Computed values

compound & space group & theory & result \\
\hline
monoclinic C$_{10}$H$_{12}$BrNO$_{3}$ & P2$_{1}$ & r2SCAN+rVV10 & single-crystal elastic constant C44 4.9 GPa; single-crystal elastic constant C55 12.7 GPa; single-crystal elastic constant C66 4.2 GPa; single-crystal elastic constant C15 7.5 GPa; single-crystal elastic constant C25 -1.0 GPa; single-crystal elastic constant C35 8.0 GPa \\
triclinic Ca(VO)$_{2}$(PO$_{4}$)$_{2}$·4H$_{2}$O & P1 & r2SCAN+U & single-crystal elastic constant C45 -0.2 GPa; single-crystal elastic constant C46 -2.9 GPa; single-crystal elastic constant C56 -1.4 GPa \\
LiSrNiF6 & P-31c & r2SCAN+U & single-crystal elastic constant C11 94.0 GPa; single-crystal elastic constant C12 43.1 GPa; single-crystal elastic constant C13 48.9 GPa; single-crystal elastic constant C33 94.2 GPa; single-crystal elastic constant C44 41.4 GPa; single-crystal elastic constant C15 17.8 GPa \\
orthorhombic intermetallic V$_{5}$Rh$_{6}$Ga & Immm & DFT-r2SCAN & single-crystal elastic constant C11 305 GPa; single-crystal elastic constant C12 177 GPa; single-crystal elastic constant C13 173 GPa; single-crystal elastic constant C22 357 GPa; single-crystal elastic constant C23 181 GPa; single-crystal elastic constant C33 329 GPa \\
Ag3(AsO4)2 & P21/c & DFT-r2SCAN & single-crystal elastic constant C11 116 GPa; single-crystal elastic constant C12 56.8 GPa; single-crystal elastic constant C13 58.2 GPa; single-crystal elastic constant C22 99.6 GPa; single-crystal elastic constant C23 59.4 GPa; single-crystal elastic constant C33 105 GPa \\
monoclinic CsU(PO$_{4}$)$_{2}$ & C2/m & r2SCAN+U & single-crystal elastic constant C46 -2.8 GPa \\
monoclinic intermetallic La$_{4}$Pd$_{5}$Au$_{2}$ & P2/m & DFT-r2SCAN & single-crystal elastic constant C11 126 GPa; single-crystal elastic constant C12 66.7 GPa; single-crystal elastic constant C13 75.3 GPa; single-crystal elastic constant C22 126 GPa; single-crystal elastic constant C23 69.0 GPa; single-crystal elastic constant C33 129 GPa \\
HfS2 & P21/m & DFT-r2SCAN & single-crystal elastic constant C11 132 GPa; single-crystal elastic constant C12 65.8 GPa; single-crystal elastic constant C13 61.1 GPa; single-crystal elastic constant C22 129 GPa; single-crystal elastic constant C23 37.1 GPa; single-crystal elastic constant C33 193 GPa \\
RuRhPt4 & P4/mmm & DFT-r2SCAN & single-crystal elastic constant C11 440 GPa; single-crystal elastic constant C12 170 GPa; single-crystal elastic constant C13 215 GPa; single-crystal elastic constant C33 381 GPa; single-crystal elastic constant C44 123 GPa; single-crystal elastic constant C66 101 GPa \\
monoclinic calcium copper fluoride Ca$_{2}$CuF$_{8}$ & C2/m & DFT-r2SCAN & single-crystal elastic constant C44 14.6 GPa; single-crystal elastic constant C55 49.4 GPa; single-crystal elastic constant C66 8.9 GPa; single-crystal elastic constant C15 3.6 GPa; single-crystal elastic constant C25 12.7 GPa; single-crystal elastic constant C35 1.9 GPa \\
MgHgS2 & Cm & DFT-r2SCAN & single-crystal elastic constant C46 -0.2 GPa \\
triclinic C$_{16}$H$_{13}$ClN$_{2}$S & P-1 & r2SCAN+rVV10 & single-crystal elastic constant C44 10.0 GPa; single-crystal elastic constant C55 8.0 GPa; single-crystal elastic constant C66 5.5 GPa; single-crystal elastic constant C14 2.8 GPa; single-crystal elastic constant C15 -1.6 GPa; single-crystal elastic constant C16 -0.2 GPa \\